Relaxed structures from a DFT study of N on O's site near the interface of amorphous HfO2 on amorphous InGaZn4O7

They can include metastable forms and reference structures, such as a clean host or a free molecule. Learned potentials proposed many of the starting structures, and made any amorphous part.

A periodic cell (Ga11Hf40In11NO156Zn44, charge +3), relaxed in r2SCAN:
263
Lattice="11 0 0 0 11 0 0 0 26.5684" pbc="T T T"
N 3.874 1.544 0.126
O 2.975 6.736 0.622
O 10.873 7.034 0.609
In 1.868 2.5 0.766
O 4.601 0.527 0.877
O 6.319 9.102 1.011
O 9.643 9.52 0.97
Zn 10.978 10.964 0.974
Zn 7.251 7.232 1.167
O 1.81 10.016 1.187
Zn 6.223 1.874 1.312
O 1.595 4.496 1.311
O 6.13 5.623 1.387
Zn 2.608 8.376 1.644
In 7.915 10.411 1.69
Zn 4.336 6.038 1.927
O 10.872 1.675 1.96
Zn 3.169 0.03 2.223
Zn 10.11 7.923 2.211
O 7.809 1.357 2.462
O 5.412 3.16 2.469
O 2.597 1.821 2.642
O 8.843 4.124 2.686
Zn 6.865 4.369 2.731
Ga 9.317 2.373 2.768
O 8.336 7.336 2.79
O 4.076 7.799 2.816
Zn 1.425 5.156 3.103
Zn 5.492 8.938 3.052
O 3.467 5.405 3.574
O 0.104 6.525 3.597
O 6.99 9.946 3.634
Zn 0.929 1.94 3.704
In 3.762 3.246 3.722
O 10.261 9.191 3.932
O 4.091 10.484 3.874
In 8.984 5.755 4.119
Zn 5.833 0.385 4.397
O 1.69 3.626 4.375
O 10.002 1.89 4.51
O 2.176 8.386 4.499
O 7.037 4.923 4.613
Ga 3.531 6.963 4.692
Zn 8.282 8.841 4.679
Ga 0.4 7.952 4.761
Zn 10.235 10.964 4.754
O 5.032 2.114 5.028
O 1.346 0.312 5.068
Ga 2.79 10.038 5.129
Zn 6.404 3.398 5.537
O 5.108 7.497 5.507
O 8.269 7.213 5.688
O 10.044 4.995 5.829
Zn 1.04 4.738 5.867
Zn 9.597 3.095 6.107
Zn 6.499 6.195 6.101
O 8.906 10.365 6.074
O 2.449 6.133 6.203
O 6.038 10.889 6.34
Ga 1.218 1.383 6.621
O 0.118 7.913 6.564
O 7.803 2.43 6.704
Zn 5.381 9.007 6.733
Zn 4.706 1.333 6.787
O 3.361 9.534 6.829
Ga 7.726 0.517 6.932
O 0.513 3.044 6.887
O 5.358 4.559 6.879
In 9.467 6.581 7.342
O 2.879 1.152 7.382
Zn 10.285 9.576 7.399
Zn 3.703 5.284 7.527
O 0.052 0.383 7.647
Zn 1.97 7.659 7.587
O 7.64 5.531 7.973
O 6.352 8.339 8.304
In 6.585 3.686 8.449
Ga 2.702 10.487 8.442
O 5.252 2.044 8.507
O 7.713 0.281 8.736
Zn 0.66 3.893 8.707
O 10.726 5.588 8.712
O 9.422 8.404 8.734
O 1.417 9.169 8.744
O 3.468 6.919 8.824
O 2.627 4.167 8.885
Zn 3.324 2.372 9.227
Ga 0.247 0.943 9.413
Zn 4.658 8.358 9.43
Zn 5.761 0.567 9.64
In 6.774 6.469 9.618
O 4.214 10.256 9.572
O 2.055 0.789 9.803
O 10.704 2.616 9.809
In 7.735 9.36 9.788
O 5.36 4.912 10.027
In 10.977 8.964 10.322
Zn 8.294 1.361 10.432
O 7.385 3.128 10.416
O 10.118 10.895 10.363
In 3.299 5.529 10.465
Ga 10.331 5.922 10.459
O 6.089 8.025 10.827
O 8.476 6.126 10.869
O 4.098 2.088 11.04
O 0.609 7.12 11.015
O 6.929 10.99 11.091
Zn 5.591 3.36 11.375
O 8.977 8.878 11.49
In 3.346 10.984 11.524
Zn 8.461 4.271 11.63
O 10.46 4.557 11.717
Zn 10.806 2.625 11.774
O 1.596 9.799 11.903
O 2.328 4.588 12.098
O 3.737 6.923 12.055
Zn 2.087 7.961 12.167
O 9.114 1.6 12.292
Zn 9.45 10.633 12.252
Zn 2.771 2.654 12.417
Zn 8.336 7.394 12.532
Ga 5.198 7.957 12.547
O 4.734 9.742 12.58
Zn 6.407 10.773 12.946
O 1.039 1.81 12.992
Zn 0.603 5.423 13.077
O 5.16 3.999 13.181
O 6.575 7.035 13.392
O 3.735 0.935 13.466
O 8.204 4.095 13.554
Zn 3.501 5.082 13.656
Zn 1.059 10.863 13.698
O 6.561 1.601 13.794
O 1.409 7.106 13.76
Ga 8.29 2.26 13.859
Zn 6.504 5.097 13.934
O 9.567 6.655 13.864
O 10.229 9.966 13.895
Zn 10.76 8.108 14.323
O 7.177 9.583 14.306
O 2.975 3.191 14.419
O 10.956 4.251 14.639
Zn 4.096 10.251 14.597
Hf 4.829 2.213 14.694
O 4.537 8.199 14.726
O 2.194 9.728 14.884
Hf 1.157 2.677 15.005
O 9.32 1.507 15.188
Hf 9.281 5.234 15.299
Hf 2.597 7.7 15.391
Hf 8.767 10.301 15.398
O 3.115 5.742 15.47
Hf 6.53 7.836 15.515
O 7.257 5.877 15.59
O 0.978 0.856 15.667
O 4.792 0.663 16.036
O 5.117 3.745 16.075
O 0.656 7.928 16.148
O 8.485 8.318 16.123
O 8.2 3.743 16.23
O 7.57 0.428 16.601
O 10.257 9.971 16.68
O 1.872 3.276 16.84
Hf 1.32 10.224 16.864
O 5.389 6.526 17.032
O 5.901 9.067 17.04
Hf 3.406 4.615 17.149
O 9.789 5.978 17.094
Hf 8.772 2.054 17.209
O 2.917 8.718 17.178
Hf 6.601 4.69 17.347
Hf 10.118 7.972 17.468
Hf 5.857 0.031 17.679
O 1.97 0.601 18.14
O 10.281 3.464 18.066
Hf 4.482 7.9 18.177
O 10.153 0.995 18.347
O 7.28 2.835 18.337
O 2.982 6.191 18.392
Hf 0.947 2.224 18.51
O 4.91 4.248 18.538
O 0.399 9.27 18.666
O 7.695 5.831 18.763
O 8.776 8.615 18.955
O 4.712 9.853 18.995
O 7.478 0.227 19.079
Hf 9.621 5.07 19.146
O 0.214 6.644 19.243
O 5.107 1.473 19.257
O 2.337 3.733 19.252
Hf 9.349 10.572 19.605
O 5.559 7.33 19.866
Hf 4.198 3.209 20.116
Hf 1.831 5.609 20.084
Hf 7.634 7.51 20.176
Hf 7.223 1.984 20.29
O 8.664 3.589 20.431
Hf 1.092 8.788 20.426
O 0.676 1.891 20.527
Hf 4.397 10.953 20.603
O 10.955 4.572 20.735
O 2.677 7.479 20.763
O 2.446 10.263 20.781
O 8.97 1.105 20.914
O 8.94 6.291 20.95
O 5.943 3.455 21.115
O 10.896 10.33 21.088
O 3.41 1.639 21.307
O 3.506 4.865 21.318
O 8.424 9.522 21.346
O 6.191 0.543 21.5
Hf 10.084 2.694 21.529
Hf 4.685 7.37 21.725
O 4.854 9.399 21.864
Hf 1.613 0.727 21.962
O 10.959 7.843 21.978
O 6.792 7.867 22.099
O 1.348 5.745 22.375
Hf 10.16 5.814 22.46
Hf 6.795 9.947 22.542
O 7.792 2.539 22.843
O 1.671 2.849 22.872
O 5.661 5.946 22.879
Hf 9.98 9.894 22.935
Hf 6.509 4.106 22.958
O 10.832 1.057 23.068
O 10.273 3.857 23.217
Hf 2.751 4.444 23.195
O 1.276 9.627 23.18
Hf 1.474 7.557 23.402
O 3.515 7.619 23.4
O 8.24 5.453 23.524
O 4.601 3.529 23.574
O 8.282 10.888 23.654
O 8.911 8.252 23.788
O 2.655 0.529 23.911
Hf 7.132 7.128 24.109
O 5.636 0.667 24.414
O 10.849 6.61 24.431
O 6.268 9.002 24.441
Hf 4.004 1.875 24.54
Hf 7.73 1.54 24.64
Hf 0.385 2.481 24.574
O 2.513 5.766 24.776
Zn 9.074 4.194 24.948
O 10.634 9.838 25.011
O 7.011 3.633 25.092
O 2.343 3.083 25.242
Hf 1.741 10.204 25.192
O 9.447 2.153 25.273
O 5.54 6.487 25.433
Hf 3.779 7.398 25.405
O 1.667 8.137 25.367
O 10.928 4.192 25.735
Hf 9.894 8.072 25.655
O 3.787 9.452 25.755
Hf 5.666 10.2 25.922
O 0.935 0.964 26.046
O 8.119 7.184 25.997
Zn 6.026 4.747 26.256
Hf 1.093 5.708 26.318
O 4.857 2.561 26.359
O 7.189 0.55 26.504

A periodic cell (Ga11Hf40In11NO156Zn44, charge +2, net moment 1 μB), relaxed in r2SCAN:
263
Lattice="11 0 0 0 11 0 0 0 26.5684" pbc="T T T"
O 3.083 6.755 0.586
O 10.966 7.095 0.609
In 2.901 3.034 0.811
O 4.866 0.251 1.043
O 6.411 8.952 0.99
O 9.565 9.404 0.96
Zn 7.269 7.122 1.117
Zn 10.986 10.754 1.124
O 1.771 9.945 1.191
O 1.671 4.61 1.29
Zn 5.767 1.901 1.432
O 6.082 5.58 1.353
Zn 2.615 8.335 1.645
In 7.902 10.44 1.721
Zn 3.196 0.128 2.013
Zn 4.322 6.006 2.018
Zn 10.063 7.84 2.219
O 10.348 1.143 2.278
O 4.957 3.371 2.437
O 2.531 1.894 2.569
O 7.316 1.346 2.659
O 8.636 3.987 2.724
Zn 6.661 4.338 2.737
O 8.33 7.181 2.754
Zn 5.43 9.022 2.844
O 4.042 7.788 2.877
Ga 8.955 2.224 2.983
Zn 1.366 5.192 3.089
Zn 0.764 1.93 3.468
O 0.051 6.506 3.629
O 7 9.843 3.597
O 3.343 5.431 3.674
O 4.066 10.544 3.769
O 10.207 9.164 3.922
In 3.555 3.247 3.961
In 8.867 5.678 4.117
Zn 5.883 0.427 4.238
O 1.465 3.592 4.33
O 6.891 4.901 4.608
O 2.126 8.427 4.566
O 9.796 1.907 4.651
Ga 3.455 7.008 4.733
Zn 8.242 8.82 4.703
Zn 10.2 10.978 4.669
Ga 0.35 7.954 4.767
O 1.302 0.388 4.987
O 4.958 2.114 5.034
Ga 2.781 10.126 5.033
Zn 6.315 3.386 5.586
O 4.981 7.454 5.65
O 8.162 7.188 5.691
O 9.925 5 5.843
Zn 0.91 4.75 5.852
Zn 6.41 6.185 6.116
O 8.891 10.366 6.054
Zn 9.51 3.112 6.193
O 6.062 10.905 6.225
O 2.318 6.107 6.255
Ga 1.152 1.423 6.557
O 0.021 7.895 6.562
Zn 5.37 9.054 6.693
O 3.434 9.777 6.744
Zn 4.646 1.207 6.755
O 7.714 2.452 6.77
Ga 7.704 0.52 6.905
O 0.439 3.072 6.906
O 5.29 4.555 6.915
In 9.383 6.589 7.338
O 2.802 1.269 7.371
Zn 10.236 9.59 7.37
Zn 3.637 5.296 7.531
O 0.042 0.384 7.618
Zn 1.784 7.519 7.675
O 7.598 5.507 7.994
O 6.321 8.358 8.288
Ga 2.667 10.511 8.381
O 5.21 1.997 8.469
In 6.533 3.652 8.458
O 7.689 0.266 8.711
Zn 0.637 3.914 8.713
O 10.738 5.645 8.689
O 9.395 8.415 8.729
O 1.407 9.156 8.689
O 3.408 6.911 8.846
O 2.593 4.172 8.91
Zn 3.297 2.365 9.183
Ga 0.228 0.957 9.378
Zn 4.619 8.356 9.387
O 4.177 10.252 9.537
Zn 5.739 0.545 9.612
In 6.737 6.457 9.624
O 2.026 0.766 9.78
O 10.679 2.623 9.799
In 7.706 9.351 9.774
O 5.338 4.895 10.044
In 10.971 8.985 10.296
O 10.106 10.908 10.344
Zn 8.277 1.344 10.42
O 7.362 3.11 10.416
Ga 10.318 5.941 10.445
In 3.288 5.516 10.481
O 6.049 8.019 10.81
O 8.463 6.128 10.856
O 4.064 2.089 11.016
O 0.596 7.142 10.999
O 6.903 10.987 11.074
Zn 5.573 3.332 11.379
O 8.962 8.888 11.478
In 3.337 10.982 11.495
Zn 8.453 4.264 11.606
O 10.455 4.564 11.69
Zn 10.797 2.623 11.764
O 1.589 9.796 11.885
O 2.31 4.582 12.109
O 3.728 6.908 12.078
Zn 2.077 7.96 12.161
Zn 9.452 10.63 12.247
O 9.107 1.592 12.282
Zn 2.76 2.645 12.413
Zn 8.339 7.4 12.523
Ga 5.188 7.955 12.547
O 4.727 9.743 12.565
Zn 6.405 10.772 12.938
O 1.028 1.81 12.987
Zn 0.595 5.42 13.069
O 5.155 3.997 13.176
O 3.741 0.939 13.449
O 6.58 7.04 13.378
O 8.203 4.09 13.531
Zn 3.496 5.082 13.654
Zn 1.063 10.864 13.693
O 6.563 1.603 13.786
O 9.58 6.652 13.839
O 1.413 7.102 13.757
Ga 8.293 2.256 13.854
Zn 6.505 5.098 13.918
O 10.236 9.96 13.889
Zn 10.768 8.102 14.328
O 7.192 9.593 14.3
O 2.972 3.186 14.415
O 10.957 4.244 14.623
Zn 4.101 10.259 14.583
Hf 4.831 2.217 14.69
O 4.554 8.204 14.712
O 2.205 9.723 14.867
Hf 1.159 2.675 15.012
O 9.339 1.506 15.176
Hf 9.283 5.232 15.277
Hf 2.615 7.702 15.384
Hf 8.787 10.29 15.404
O 3.125 5.743 15.468
Hf 6.545 7.839 15.513
O 0.996 0.843 15.65
O 7.263 5.874 15.57
O 4.806 0.666 16.03
O 5.121 3.749 16.064
O 0.681 7.925 16.145
O 8.507 8.309 16.106
O 8.209 3.737 16.207
O 7.595 0.427 16.6
O 10.282 9.958 16.688
O 1.882 3.275 16.84
Hf 1.338 10.224 16.865
O 5.415 6.546 17.02
O 5.92 9.078 17.036
O 9.794 5.971 17.06
Hf 8.795 2.058 17.201
Hf 3.415 4.618 17.151
O 2.943 8.731 17.162
Hf 6.624 4.697 17.34
Hf 10.156 7.947 17.478
Hf 5.878 0.041 17.679
O 10.301 3.461 18.046
O 1.971 0.61 18.137
Hf 4.505 7.913 18.178
O 10.17 0.994 18.343
O 7.306 2.834 18.325
O 3.01 6.208 18.383
Hf 0.955 2.233 18.533
O 4.936 4.26 18.519
O 7.72 5.824 18.745
O 0.443 9.253 18.686
O 8.807 8.62 18.926
O 4.72 9.877 18.99
O 7.495 0.211 19.083
Hf 9.633 5.062 19.141
O 2.359 3.76 19.247
O 0.216 6.595 19.176
O 5.163 1.483 19.261
Hf 9.375 10.567 19.61
O 5.606 7.343 19.847
Hf 4.238 3.239 20.116
Hf 1.84 5.631 20.076
Hf 7.676 7.544 20.188
Hf 7.248 1.97 20.287
O 8.685 3.584 20.414
O 0.664 1.924 20.538
Hf 1.154 8.865 20.463
Hf 4.441 10.977 20.613
O 2.702 7.505 20.743
O 10.962 4.594 20.756
O 2.485 10.325 20.801
O 8.993 1.096 20.908
O 8.987 6.313 20.924
O 5.99 3.449 21.113
O 10.908 10.361 21.114
O 3.422 1.687 21.238
O 3.572 4.913 21.289
O 8.425 9.483 21.303
O 6.217 0.557 21.549
Hf 10.066 2.704 21.572
Hf 4.731 7.33 21.708
O 4.921 9.381 21.809
Hf 1.657 0.807 21.989
O 0.015 7.866 21.974
O 6.824 7.822 22.111
O 1.407 5.765 22.358
Hf 10.208 5.855 22.446
Hf 6.838 9.911 22.544
O 7.929 2.559 22.827
O 1.68 2.921 22.844
O 5.669 5.891 22.874
Hf 6.592 4.08 22.956
Hf 10.044 9.942 22.988
O 10.883 1.115 23.107
O 10.315 3.909 23.247
Hf 2.827 4.463 23.177
O 1.357 9.661 23.172
Hf 1.547 7.582 23.391
O 3.59 7.663 23.37
O 4.644 3.419 23.526
O 8.282 5.49 23.467
O 8.325 10.925 23.603
O 8.944 8.323 23.817
O 2.75 0.629 23.855
Hf 7.154 7.124 24.137
O 10.913 6.676 24.424
O 6.294 9.006 24.44
O 5.691 0.786 24.596
Hf 0.415 2.649 24.587
Hf 7.834 1.541 24.692
Hf 4.061 1.936 24.689
O 2.582 5.824 24.722
Zn 9.066 4.286 24.991
O 10.722 9.881 25.044
O 7.108 3.628 25.053
O 2.375 3.267 25.194
Hf 1.887 10.218 25.185
O 9.557 2.159 25.314
O 5.598 6.429 25.41
Hf 3.884 7.435 25.38
O 1.769 8.153 25.351
O 10.905 4.323 25.737
Hf 9.912 8.118 25.679
O 3.868 9.461 25.724
O 8.204 7.077 25.965
Hf 5.752 10.234 26.047
O 1.067 1.023 26.09
Zn 5.875 4.605 26.229
Hf 1.149 5.793 26.259
N 2.433 1.041 26.401
O 4.784 2.9 26.411
O 7.437 0.426 26.459

A periodic cell (Ga11Hf40In11NO156Zn44, charge +3, net moment 2 μB), relaxed in r2SCAN:
263
Lattice="11 0 0 0 11 0 0 0 26.5684" pbc="T T T"
Zn 10.13 0.31 0.059
O 5.137 3.304 0.151
O 4.631 0.689 0.505
O 3.057 6.62 0.675
O 10.851 7.027 0.666
In 1.253 2.635 0.812
O 9.553 9.524 0.954
O 6.26 9.133 1.074
O 2.026 9.852 1.085
Zn 7.256 7.315 1.223
O 1.457 4.601 1.39
Zn 5.862 2.038 1.485
O 6.18 5.717 1.452
Zn 2.795 8.294 1.74
In 7.864 10.438 1.747
O 10.577 1.702 1.81
Zn 3.248 0.178 1.873
Zn 4.353 5.879 2.028
Zn 10.121 8.041 2.235
O 7.569 1.444 2.339
O 2.452 1.869 2.404
Ga 9.109 2.416 2.727
O 8.775 4.193 2.677
O 5.345 3.275 2.846
Zn 6.818 4.493 2.804
O 8.338 7.432 2.851
O 4.167 7.685 2.942
Zn 5.452 9.007 2.978
Zn 1.341 5.208 3.175
Zn 0.785 1.849 3.578
O 3.336 5.378 3.653
O 0.045 6.561 3.653
O 6.957 9.997 3.671
O 4.035 10.537 3.657
In 3.539 3.186 3.769
O 10.263 9.213 3.959
In 8.959 5.802 4.134
O 1.516 3.537 4.347
Zn 5.732 0.396 4.398
O 9.86 1.879 4.425
O 2.174 8.395 4.504
Zn 8.24 8.826 4.649
O 7.056 4.908 4.711
Ga 3.504 6.943 4.741
Zn 10.156 10.98 4.712
Ga 0.395 7.979 4.794
O 1.318 0.378 4.997
Ga 2.78 10.102 4.986
O 4.824 2.037 5.095
Zn 6.195 3.379 5.438
O 8.232 7.236 5.716
O 5.019 7.41 5.68
O 9.988 4.991 5.835
Zn 0.963 4.695 5.874
Zn 9.487 3.102 6.049
O 8.88 10.38 6.069
O 2.351 6.088 6.241
Zn 6.482 6.169 6.159
O 6.022 10.87 6.329
Ga 1.169 1.387 6.589
O 0.079 7.909 6.588
O 7.714 2.426 6.671
Zn 5.351 9.013 6.728
O 3.402 9.747 6.707
Zn 4.628 1.226 6.838
Ga 7.687 0.524 6.91
O 0.394 3.013 6.882
O 5.296 4.509 6.882
In 9.429 6.567 7.341
O 2.79 1.238 7.437
Zn 10.213 9.575 7.367
Zn 3.663 5.261 7.52
O 0.08 0.326 7.649
Zn 1.839 7.523 7.665
O 7.606 5.508 7.964
O 6.34 8.327 8.3
In 6.566 3.634 8.389
Ga 2.673 10.484 8.39
O 5.225 2.004 8.522
O 7.717 0.269 8.718
Zn 0.617 3.867 8.692
O 10.725 5.594 8.707
O 9.406 8.392 8.728
O 3.432 6.886 8.84
O 1.465 9.112 8.751
O 2.577 4.152 8.886
Zn 3.29 2.36 9.218
Ga 0.252 0.919 9.409
Zn 4.63 8.335 9.39
O 4.212 10.24 9.509
Zn 5.777 0.52 9.601
In 6.743 6.426 9.614
O 2.045 0.737 9.825
O 10.728 2.588 9.847
In 7.713 9.331 9.766
O 5.328 4.883 10.006
In 10.958 8.939 10.282
Zn 8.286 1.368 10.395
O 7.376 3.127 10.384
O 10.123 10.863 10.351
In 3.282 5.48 10.461
Ga 10.318 5.896 10.459
O 6.066 7.993 10.806
O 8.461 6.106 10.861
O 4.045 2.112 11.047
O 0.594 7.108 11.006
O 6.937 10.978 11.076
Zn 5.581 3.347 11.343
O 8.947 8.852 11.474
In 3.375 10.993 11.475
Zn 8.448 4.25 11.622
O 10.455 4.544 11.73
Zn 10.832 2.612 11.817
O 1.633 9.789 11.885
O 2.292 4.582 12.114
O 3.744 6.872 12.082
Zn 2.113 7.944 12.095
Zn 9.38 10.624 12.203
O 9.115 1.611 12.251
Zn 2.768 2.65 12.469
Zn 8.308 7.369 12.521
Ga 5.192 7.96 12.508
O 4.724 9.737 12.521
Zn 6.372 10.781 12.924
O 1.017 1.791 13.14
O 5.172 4.019 13.142
Zn 0.601 5.483 13.063
O 6.534 7.042 13.411
O 3.765 0.943 13.458
Zn 1.063 10.808 13.549
O 8.216 4.113 13.558
Zn 3.534 5.145 13.6
O 1.407 7.208 13.726
O 6.568 1.611 13.755
Ga 8.292 2.275 13.817
O 9.579 6.667 13.837
O 10.233 10.003 13.833
Zn 6.503 5.079 13.989
Zn 10.74 8.149 14.289
O 7.169 9.605 14.282
O 3.014 3.216 14.431
Zn 4.079 10.332 14.637
Hf 4.865 2.252 14.684
O 0.012 4.328 14.669
O 4.505 8.343 14.749
O 2.103 9.978 15.011
O 9.315 1.494 15.125
Hf 1.186 2.777 15.076
Hf 9.313 5.286 15.322
Hf 8.769 10.344 15.343
O 3.155 5.879 15.391
Hf 2.568 7.813 15.37
Hf 6.521 7.87 15.494
O 7.3 5.918 15.61
O 5.229 3.825 15.983
O 4.826 0.726 16.051
O 0.647 7.918 16.111
O 8.494 8.346 16.065
O 8.285 3.767 16.221
O 0.819 1.272 16.281
O 7.616 0.429 16.606
O 10.291 10.013 16.589
O 1.996 3.503 16.843
O 5.349 6.504 17.002
O 5.922 9.06 17.038
Hf 1.317 10.331 16.999
Hf 3.544 4.796 17.08
O 9.839 6.02 17.13
Hf 8.862 2.047 17.172
O 2.894 8.746 17.204
Hf 6.682 4.665 17.343
Hf 10.089 8.04 17.389
Hf 5.904 0.033 17.687
O 10.326 3.483 18.06
Hf 4.493 7.906 18.186
Hf 1.028 2.245 18.343
O 7.329 2.776 18.28
O 2.082 0.561 18.357
O 10.15 0.974 18.367
O 3.054 6.216 18.439
O 4.976 4.22 18.481
O 0.343 9.305 18.66
O 7.738 5.794 18.761
O 8.773 8.59 18.89
O 4.733 9.852 18.987
O 7.488 0.134 19.09
O 5.21 1.444 19.248
Hf 9.665 5.074 19.166
O 2.341 3.708 19.306
O 0.357 6.698 19.384
Hf 9.386 10.533 19.599
O 5.604 7.311 19.847
Hf 4.243 3.182 20.049
Hf 7.223 1.921 20.248
Hf 1.886 5.541 20.158
Hf 7.683 7.502 20.175
O 0.568 1.945 20.444
O 8.651 3.577 20.369
Hf 1.101 8.645 20.389
Hf 4.404 10.909 20.605
O 10.944 4.566 20.791
O 2.737 7.423 20.811
O 2.463 10.137 20.795
O 8.97 1.051 20.899
O 9.026 6.304 20.934
O 3.318 1.625 21.009
O 10.959 10.262 21.099
O 5.953 3.349 21.17
O 3.611 4.805 21.334
O 8.485 9.404 21.277
O 6.195 0.516 21.521
Hf 9.98 2.692 21.541
Hf 1.555 0.764 21.668
Hf 4.732 7.314 21.719
O 4.938 9.322 21.799
O 0.049 7.82 22.048
O 6.852 7.797 22.098
O 1.441 5.673 22.41
Hf 10.23 5.8 22.476
Hf 6.893 9.892 22.469
O 7.986 2.54 22.797
O 5.728 5.852 22.848
O 1.856 2.741 22.938
Hf 6.581 4.037 22.995
Hf 10.133 9.825 22.993
O 10.978 0.986 23.05
O 3.352 0.26 23.191
Hf 2.931 4.355 23.2
O 10.375 3.791 23.273
O 3.606 7.527 23.446
O 1.341 9.54 23.429
O 8.329 5.466 23.485
Hf 1.573 7.498 23.471
O 8.404 10.87 23.519
O 4.726 3.453 23.806
O 9.014 8.226 23.814
Hf 7.194 7.121 24.086
N 3.085 0.422 24.379
O 6.366 9.063 24.365
Hf 0.538 2.396 24.514
O 10.897 6.53 24.499
O 5.796 0.911 24.627
Hf 7.849 1.465 24.605
O 2.599 5.625 24.801
Zn 9.228 4.18 24.956
O 7.325 3.6 25.077
O 10.637 9.841 25.167
O 9.641 1.859 25.36
Hf 4.328 2.196 25.388
O 5.679 6.437 25.392
O 2.432 2.912 25.483
Hf 3.893 7.247 25.458
O 1.71 7.937 25.493
Hf 1.8 10.003 25.571
Hf 9.867 8.038 25.735
O 0.051 4.058 25.8
O 3.927 9.239 25.788
Hf 5.747 10.242 25.921
O 1.001 0.896 26.046
O 8.106 7.182 26.027
O 7.572 0.21 26.325
Zn 6.266 4.781 26.291
Hf 1.143 5.781 26.338
